DFT results

| crystal | symmetry | system | functional | remark | result |
|---|---|---|---|---|---|
| C2H9N11O8 | C2/c | - | PET-OMAD-S+D3(BJ) (machine-learned potential) | without LO-TO splitting | maximum zone-center phonon frequency (no LO-TO splitting) 3457 cm^-1 |
| BiFe2F9 | P321, No. 150 | in the unit cell of BiCo2F9 | optB88-vdW | - | total magnetic moment per atom 0.8 μ_B/atom |